MgHgS2 (P-4m2) by PBEsol (remark: doubtful) => static dielectric constant κ 12